| Compound | Space group | Case | Theory | Remark | Result |
|---|---|---|---|---|---|
| Ru2Rh | C2/c | +1.2% uniaxial strain along [001] | PET-OMat-S (machine-learned potential) | - | energy relative to the unstrained cell 2.112 meV/atom; uniaxial stress, positive in tension 3.988 GPa |
| cubic ordered Sn0.25Si0.75C | P-43m, No. 215 | -1% uniaxial strain parallel to [111] | GFN1-xTB (tight binding) | - | energy relative to the unstrained cell 1.308 meV/atom; uniaxial stress, positive in tension -3.610 GPa |
| tetragonal BaFCl | P4/nmm, No. 129 | biaxial ε_∥ = -0.5%, (100) plane | PET-OMat-S (machine-learned potential) | - | energy relative to the unstrained cell 0.287 meV/atom; mean in-plane stress, positive in tension -0.377 GPa |
| Sr3Hf2SnO9 | P4/mmm | +5.4% shear strain between [110] and [001] | PET-MAD-S 1.6+D3(BJ) (machine-learned potential) | - | energy relative to the unstrained cell 10.77 meV/atom; shear stress 4.673 GPa |
| SiGe5N8 | Pm | -0.75% uniaxial strain along [001] | DFT-PBEsol | - | energy relative to the unstrained cell 0.497 meV/atom; uniaxial stress, positive in tension -1.649 GPa |
| orthorhombic ordered Si0.5Sn0.5 | Pmma, No. 51 | biaxial ε_∥ = +1.5%, (001) plane | DFT-PBE | - | energy relative to the unstrained cell 3.619 meV/atom; mean in-plane stress, positive in tension 1.366 GPa |
| trigonal ordered W0.25Mo0.75N | P-3m1, No. 164 | biaxial ε_∥ = +4.5%, (0001) plane | PET-OMat-S (machine-learned potential) | - | energy relative to the unstrained cell 79.04 meV/atom; mean in-plane stress, positive in tension 25.12 GPa |
| orthorhombic Cs2CoSe2 | Ibam, No. 72 | biaxial ε_∥ = -1.6%, (100) plane | DFT-PBEsol | not the ground state; doubtful | energy relative to the unstrained cell 1.685 meV/atom |